Computed values

Calculations on GaSiTi [Cmcm] (uniaxially strained by -0.8% along [010]) with r2SCAN yield a DOS within ~0.2 eV of E_F of 0.479 states/eV per atom, an elastic strain energy of 0.445 meV per atom and a uniaxial stress σ (positive in tension) of -1.326 GPa.